DFT results

According to DFT-r2SCAN, Re2P5 (P-1) has a ΔE(VB1–VB2) of 0.25 eV.
At the r2SCAN+rVV10 level, Ba3P2Se8 (P-3m1) shows a ΔE(VB1–VB2) of 0.30 eV.
According to DFT-r2SCAN, geikielite (MgTiO3) (R-3) has a ΔE(VB1–VB2) of 0.00 eV.
At the r2SCAN+rVV10 level, Ba2LaInS5 (Cmc21) shows a ΔE(VB1–VB2) of 0.00 eV.
At the DFT-r2SCAN level, Rb2Mg2HF5 (P4/mmm) shows a ΔE(VB1–VB2) of 2.67 eV.
According to r2SCAN+rVV10, cadmium sulfide (P63mc) has a ΔE(VB1–VB2) of 0.00 eV.
According to DFT-r2SCAN, Rb2SmTmO4 (P2/m) has a ΔE(VB1–VB2) of 0.00 eV.
At the r2SCAN+rVV10 level, C16H14N4O2S (P-1) shows a ΔE(VB1–VB2) of 0.29 eV.
According to DFT-r2SCAN, Li2WO3(TeO3) (P21/c) has a ΔE(VB1–VB2) of 0.00 eV.
At the DFT-r2SCAN level, NaMoO2(AsO4) (Pca21) shows a ΔE(VB1–VB2) of 0.00 eV.
According to r2SCAN+rVV10, C8H8N2 (P212121) has a ΔE(VB1–VB2) of 0.00 eV.
At the DFT-r2SCAN level, K4(H2P2O7)2·H2O (C2/c) shows a ΔE(VB1–VB2) of 0.00 eV.
According to r2SCAN+rVV10, silver telluride (P-3m1) has a ΔE(VB1–VB2) of 0.00 eV.
At the DFT-r2SCAN level, La2MgPdO6 (P21/c) shows a ΔE(VB1–VB2) of 0.00 eV.
According to r2SCAN+rVV10, C15H15BrO3 (P21) has a ΔE(VB1–VB2) of 0.00 eV.
At the DFT-r2SCAN level, Na2NdBiS4 (P2/m) shows a ΔE(VB1–VB2) of 0.80 eV.